Computed values

V4W3 (I4/mmm) (+2.4% shear strain between [110] and [001]) was studied in r2SCAN, where its mean distance to the nearest neighbour equals 2.609 Å, its shortest distance from W to its first shell of neighbours equals 2.590 Å and its longest distance from W to its first shell of neighbours equals 3.134 Å.

Within HSE06, monoclinic indium monobismuthide (InBi) (P2/m) (P2/m atomic arrangement with 42% mixed pairs) is found to have a density of states within about 0.4 eV of the Fermi level of 0.423 states/eV per atom.